Calculated properties

Compound & Space group & System & Method & Remark & Formation energy E_f [eV] \\
\hline
TaMo7 & P4/mmm & neutral Mo vacancy (site 3 of 4), 32-atom cell, Ta-rich & HSE06 & doubtful: it includes the strain energy of another functional's geometry & 4.28 \\
Cu6InGa & P-6m2 & V_Cu (q = 0) (site 1 of 2), 24-atom supercell, referenced to the pure elements & r²SCAN+D4 & - & 0.77 \\
CuCd6InO8 & P-42m & V_O (q = 0) (next to 3 Cd and 1 In), 32-atom supercell, referenced to the pure elements & r²SCAN & - & 3.35 \\
NbMnRu2 & P4/mmm & neutral Nb-on-Mn antisite, 32-atom cell, from the pure elements & PBEsol & - & -0.35 \\
Mg2Pd5Au5 & C2/m & V_Mg (q = 0), 36-atom supercell, referenced to the pure elements & PBEsol & - & 3.02 \\
Cu2GeSeTe2 & Cmc2_1 & V_Se (q = 0), 36-atom supercell, referenced to the pure elements & PBEsol & doubtful: it relaxed to a cell whose proportions differ from the given one's by over 8% & 1.42 \\
MnB2GeO6 & R-3 & V_Mn (q = 0), 40-atom supercell, referenced to the pure elements & PBEsol & - & 3.06 \\
Y4PtGa3 & P1 & Ga_Y (q = 0) (next to 3 Ga and 4 Pt), 32-atom supercell, referenced to the pure elements & PBEsol & - & 1.59 \\
CsLiHgSe2 & C2/m & neutral Cs interstitial, 30-atom cell, from the pure elements & r²SCAN & - & 1.68 \\
Mg9LaRh3 & P-1 & Rh_Mg (q = 0) (next to 8 Mg and 2 Rh), 26-atom supercell, referenced to the pure elements & PBEsol & - & -0.69 \\
Ca2MgPt7P3 & I-4m2 & V_Pt (q = 0) (site 2 of 4), 26-atom supercell, referenced to the pure elements & r²SCAN & - & 1.75 \\
PdNi5Se8 & I-4m2 & Pd_Se (q = 0) (next to 4 Ni), 28-atom supercell, referenced to the pure elements & optPBE-vdW & doubtful: it includes the strain energy of another functional's geometry & 1.41 \\
LaRhC2 & P41 & neutral Rh interstitial, 32-atom cell, from the pure elements & r²SCAN+rVV10+SOC & doubtful: it includes the strain energy of another functional's geometry & 1.58 \\
MgZn3S3Te & Pm & V_S (q = 0) (site 3 of 3), 32-atom supercell, referenced to the pure elements & r²SCAN & - & 4.07 \\
Y4Au3Al & Pmm2 & V_Y (q = 0) (next to 4 Al and 3 Au), 32-atom supercell, referenced to the pure elements & r²SCAN & - & 2.55 \\
Zn7S5Te2 & Cm & neutral Zn vacancy (site 3 of 7), 28-atom cell, from the pure elements & PBEsol & doubtful: it relaxed to a cell whose proportions differ from the given one's by over 8% & 2.75 \\
Mg3Cd3S2Te4 & P1 & V_Mg (q = 0) (site 3 of 3), 36-atom supercell, referenced to the pure elements & r²SCAN+D3(BJ)-ATM & - & 4.59 \\
Bi2InSe4I & C2/m & neutral Bi interstitial, 24-atom cell, from the pure elements & r²SCAN & - & 2.05 \\
Ru7CoAl8 & Cmmm & Co_Al (q = 0) (next to 8 Ru), 32-atom supercell, referenced to the pure elements & HSE06 & doubtful: it includes the strain energy of another functional's geometry & 0.90 \\
LaIr2Al3 & P6/mmm & neutral Al interstitial, 36-atom cell, from the pure elements & HSE06 & doubtful: it includes the strain energy of another functional's geometry & 2.32 \\
Ca2PdCuAl4 & Amm2 & V_Al (q = 0) (12-fold site), 32-atom supercell, referenced to the pure elements & PBEsol & - & 1.94 \\
Sc4GaTe2Se & P2/m & neutral Te vacancy (site 1 of 2), 32-atom cell, from the pure elements & r²SCAN & - & 3.81 \\
LaIrSiP & P4/nmm & V_P (q = 0), 32-atom supercell, referenced to the pure elements & PET-MAD-S 1.6 (machine-learned potential) & - & 2.15 \\
YCu2Bi2Te2O4 & I4/mmm & neutral Cu-on-Te antisite, 33-atom cell, from the pure elements & SevenNet-0 (machine-learned potential) & doubtful: it includes the strain energy of another functional's geometry & 1.52 \\